First-principles data

When WTe2 (Pmn21) is calculated with HSE06+D3 (remark: without LO-TO splitting), the ω_max(Γ) is 254 cm⁻¹. We ran rVV10 on fluorite EuF2 (remark: without LO-TO splitting) and found that its ω_max(Γ) is 279 cm⁻¹.